First-principles data

Task: estimate the MS-B86bl result for scheelite-type ScVO4 (I41/a) (-0.75% biaxial strain in the (001) plane).
Answer: ΔE vs. the undeformed cell 1.562 meV per atom and average in-plane normal stress (+ tensile, − compressive) -2.568 GPa

Q: What does r2SCAN give for BN (F-43m) (+2.4% uniaxial strain along [111])?
A: The ΔE vs. the undeformed cell is 9.721 meV per atom and the longitudinal stress in uniaxial tension (+) or compression (−) is 22.11 GPa.

Task: estimate the r2SCAN+rVV10 result for SnZnS2 (R3m) (-0.75% biaxial strain in the (0001) plane).
Answer: ΔE vs. the undeformed cell 1.194 meV per atom and average in-plane normal stress (+ tensile, − compressive) -0.966 GPa

Q: What does r2SCAN+D4 give for In3Ga2P4Sb (R3m) (+1.6% biaxial strain in the (0001) plane, other dimensions held)?
A: The ΔE vs. the undeformed cell is 6.082 meV per atom and the average in-plane normal stress (+ tensile, − compressive) is 2.357 GPa.

Q: What does PBEsol give for ordered In₀.₅Ga₂.₅BSb₄ (R3m, rhombohedral) (-3% uniaxial strain along [11-20], other dimensions held)?
A: The ΔE vs. the undeformed cell is 7.982 meV per atom and the longitudinal stress in uniaxial tension (+) or compression (−) is -3.216 GPa.

Task: estimate the r2SCAN result for ferroelectric NbLiO₃ (+1.2% shear strain between [0001] and [1-100]).
Answer: ΔE vs. the undeformed cell 0.278 meV per atom and σ_shear 0.703 GPa

Q: What does MACE-MPA-0 (machine-learned potential) give for SrCaYAgSe4 (P2/m) (+1.6% biaxial strain in the (001) plane, other dimensions held)?
A: The ΔE vs. the undeformed cell is 4.764 meV per atom and the average in-plane normal stress (+ tensile, − compressive) is 1.728 GPa.

Q: What does r2SCAN give for InSc₂YN₄ (Pmm2, orthorhombic) (-1% biaxial strain in the (010) plane)?
A: The ΔE vs. the undeformed cell is 3.278 meV per atom and the average in-plane normal stress (+ tensile, − compressive) is -4.036 GPa.